First-principles data

formula; system; functional; remark; transition level above valence band of amorphous HfO2 (+3/+2) [eV]
V_O–N complex near the a-HfO2/a-SiO2 interface, model 2; d_int = 0.3 Å (in a-HfO2, from interface #1); TASK; "one site in one model; a metastable level in HSE06; the glass itself may hold the carrier; a nearby site is lower; a lower state of another sort isn't counted; the same calculation in HSE06 missed its lab check"; 0.54